Calculated properties

r2SCAN+rVV10 gives AgScTe2 (P-3m1) a formation energy from the elements of -0.93 eV atom⁻¹.